First-principles data

At the r2SCAN+U+rVV10 level, rhodium(III) bromide(011) surface (Pnma) shows a surface formation energy of 0.13 J/m^2. At the r2SCAN+rVV10 level, Sb1 Te5(011) surface (P2/m) (remark: perhaps lowered by a distortion) shows a surface formation energy of 0.33 J/m^2. According to r²SCAN, the (211) surface of A15 V3Au (Pm-3n) has a surface formation energy of 2.26 J/m^2. According to r²SCAN, the (110) surface of Li₃YMg₄ intermetallic (Im3̄m) has a surface formation energy of 0.54 J/m^2. According to r²SCAN, Ag1 Cu1 Si1 Te4 Zn1(110) surface (I4̄) has a surface formation energy of 0.47 J/m^2. At the r²SCAN level, the (0001) surface of Sr₅Ta₄O₁₅ (strontium tantalum oxide) (P3̄m1) shows a surface formation energy of 0.95 J/m^2. According to r2SCAN+rVV10, phosphorus oxybromide(120) surface (Pnma) has a surface formation energy of 0.15 J/m^2. According to r2SCAN+rVV10, the (132) surface of Cd₄BeTe₅ (cadmium beryllium telluride) (I4̄) has a surface formation energy of 0.40 J/m^2. According to r²SCAN, the (111) surface of YbSn₃ intermetallic (Pm3̄m) has a surface formation energy of 0.53 J/m^2. According to r2SCAN+rVV10, the (100) surface of Tl₃S₂ (thallium sulfide) (Pm) has a surface formation energy of 0.35 J/m^2. According to r²SCAN, the (0001) surface of Sc3IrO6 (R-3) has a surface formation energy of 1.43 J/m^2. At the r²SCAN level, Ag2 Hg1 S2 Sn1 Te2(201̄) surface (C2) shows a surface formation energy of 0.30 J/m^2. According to r²SCAN, the (100) surface of MoOF3 (P21/c) has a surface formation energy of 0.06 J/m^2. At the r2SCAN+U level, copper metavanadate(100) surface (P1̄) shows a surface formation energy of 0.54 J/m^2. At the r2SCAN+rVV10 level, the (103) surface of Hf₂Zn intermetallic (I4/mmm) shows a surface formation energy of 2.14 J/m^2. According to r²SCAN, orthorhombic magnesium silicon nitride(210) surface (remark: may be polar) has a surface formation energy of 2.33 J/m^2. According to r²SCAN, β-terbium(211) surface has a surface formation energy of 0.75 J/m^2. According to r2SCAN+rVV10, the (100) surface of CuRh₂Se₄ (copper rhodium selenide) (Fd3̄m) has a surface formation energy of 0.94 J/m^2. According to r²SCAN, the (102̄) surface of LiGd₂RuO₆ (lithium gadolinium ruthenium oxide) (P2₁/c) (remark: may be polar) has a surface formation energy of 1.30 J/m^2. At the r2SCAN+rVV10 level, Ba3 Cl4 F4 Pb1(101) surface (P4mm) shows a surface formation energy of 0.57 J/m^2. At the r²SCAN level, the (022̄1) surface of Zr₆AlO (zirconium aluminum oxide) (R3̄) shows a surface formation energy of 1.80 J/m^2. According to r²SCAN, C1 Se2 Ti6(112̄1) surface (P6̄2m) has a surface formation energy of 1.44 J/m^2. According to r²SCAN, the (061) surface of Zr₂CuSi₄ (zirconium copper silicide) (Cmcm) has a surface formation energy of 1.65 J/m^2. According to r²SCAN, the (221̄) surface of Hg₂ZnS₃ (mercury zinc sulfide) (Cc) has a surface formation energy of 0.38 J/m^2. At the r²SCAN level, ordered Sn₀.₅Ge₀.₅O₂(112) surface (I4̄) shows a surface formation energy of 0.72 J/m^2. At the r²SCAN level, the (111) surface of In₁₁S₁₆ (indium sulfide) (P4̄m2) shows a surface formation energy of 0.35 J/m^2. At the r²SCAN level, the (211) surface of Sr₂ScGaO₅ (strontium scandium gallium oxide) (Ima2) shows a surface formation energy of 1.25 J/m^2. At the r²SCAN level, Ca1 Eu1 Nb1 O6 Tb1(010) surface (P1̄) shows a surface formation energy of 1.25 J/m^2. At the r²SCAN level, the (110) surface of Mn7Fe (Fm-3m) shows a surface formation energy of 1.86 J/m^2. At the LDA level, the (100) surface of In₅Bi₃ intermetallic (I4/mcm) shows a surface formation energy of 0.48 J/m^2. At the r2SCAN+rVV10 level, the (10-11) surface of Zn3Al2Te6 (R3) shows a surface formation energy of 0.56 J/m^2. According to r²SCAN, the (10-10) surface of Mn5Si3-type Zr5Si3 (P63/mcm) has a surface formation energy of 2.16 J/m^2.